We ran r2SCAN+rVV10 on the etch step (*O)3SiF + SF4(g) → (*O)2SiF2 + *OSF3 (SF4 breaking the Si-O back bond) on (101) surface of α-cristobalite SiO2 with a single-silanol density of 4.9 nm⁻² (1.63 nm² slab model) (remark: so low a frequency is only rough) and found that its lower limit of the transition-state imaginary vibrational frequency is 108 1/cm.